DFT results

amorphous SiO2 with 4.1 OH per nm², band of the antisymmetric C-H stretch of CH3 bonded to C (6 modes per cell) at the reacting site after the step O-H* + Hf(NEtMe)4 → O-Hf(NEtMe)3* + HNEtMe, 1.5 nm² cell; rev-vdW-DF2 (remark: one small patch, and a learned potential made the glass; the product may have lower forms); mean length of the stretching bonds 1.102 Å